Calculated properties

r2SCAN+rVV10 predicts that the band of the Si-O stretch of O bonded to Si and Zr (mixed with the Zr-O stretch of O bonded to Si and Zr; one mode per cell) at the reacting site after the step Zr-O-H* + HfCl4 → Zr-O-HfCl3* + HCl (earlier: ZrCl4 binds at O-H and loses Cl as HCl, then H2O replaces the grafted group's Cl with OH, releasing HCl (three times)) on hydroxylated (101) face of α-cristobalite SiO₂ with 4.9 OH nm⁻² present as single silanols (slab model with a cell area of 1.6 nm²) (remark: such values missed their lab check in r2SCAN+rVV10; the product may have lower forms) has a harmonic wavenumber of 1014 cm-1 and a harmonic wavenumber with D in place of H of 1017 cm-1.